With rev-vdW-DF2, we obtain for adsorbed Mo(N(CH<sub>3</sub>)<sub>2</sub>) on Mo(111) an adsorbate net charge from Bader charge analysis of -0.31 e, an adsorption-induced work function change at a coverage of one adsorbate per 1.2 nm² of -0.36 eV and a highest-frequency harmonic mode of the adsorbate of 2987 cm^-1.
Calculations on RuCp adsorbed on Ru(0001) precovered with 3.9 CN per nm² (simulation cell of 1.02 nm² in the surface plane) with rev-vdW-DF2 yield an adsorbate net charge from Bader charge analysis of 0.51 e, a work function change upon adsorption, ΔΦ of -1.26 eV and a highest-frequency harmonic mode of the adsorbate of 3159 cm^-1.
Calculations on trimethylsiloxy-functionalized α-cristobalite SiO<sub>2</sub>(101) (2.4 OSiMe3 and 2.4 OH per nm²) with adsorbed NH (0.61 intact molecules per nm²) with r2SCAN+rVV10 (remark: one of several forms of this termination; at best metastable, as a reacted form is lower in r2SCAN+rVV10) yield a Q<sub>Bader</sub>(adsorbate), net of 0.01 e, a vacuum level shift upon adsorption of -0.04 eV and a magnitude of the net Hirshfeld spin moment on the adsorbate of 1.89 Bohr magnetons.
Calculations on hfac adsorbed on Ir(211) (hfac: hexafluoroacetylacetonate) with rev-vdW-DF2 yield an adsorbate net charge from Bader charge analysis of -0.77 e, an adsorption-induced work function change at a coverage of one adsorbate per 1.82 nm² of 0.15 eV and a highest-frequency harmonic mode of the adsorbate of 3005 cm^-1.
Calculations on PO(ads) on Rh(111) with rev-vdW-DF2 yield an adsorbate net charge from Bader charge analysis of 0.06 e, an adsorption-induced work function change at a coverage of one adsorbate per 1.01 nm² of 0.69 eV and a highest-frequency harmonic mode of the adsorbate of 1206 cm^-1.